WC predicts that NaNbO3 in Pm (remark: doubtful: it includes the strain energy of another functional's geometry) has a relative energy E_rel (reference: Pm-3m structure) of -6.11 meV/atom.
r2SCAN predicts that orthorhombic perovskite KNbO3 (initial space group Amm2) (remark: doubtful: it includes the strain energy of another functional's geometry) has a relative energy E_rel (reference: Pm-3m structure) of -14.51 meV/atom.